| Formula | Space group | Theory | Result |
|---|---|---|---|
| Ba₂Cu₂Zn₃ | C2/m | DFT-r2SCAN | ωp 3.83 eV; root-mean-square Fermi velocity 4.71 ×10⁵ m/s; ρλ 17.5 ×10⁻¹⁶ Ω m²; minimum unscreened plasma frequency 3.19 eV; largest principal plasma frequency 4.60 eV; product of resistivity and electron mean free path along the most favourable axis 12.8 ×10⁻¹⁶ Ω m² |
| BiHgInS4 | Imma | r2SCAN+rVV10 | nearest-neighbour Hg–S distance 2.57 Å; nearest-neighbour In–S distance 2.62 Å; nearest-neighbour Bi–S distance 2.78 Å |
| Hg₂TaV₂S₆ | P1̄ | r2SCAN+rVV10 | nearest-neighbour V–S distance 2.34 Å; nearest-neighbour Ta–S distance 2.42 Å; nearest-neighbour Hg–Hg distance 2.87 Å |
| Li2PbHgF8 | C2/m | DFT-HSE06 | calculated band gap 3.60 eV |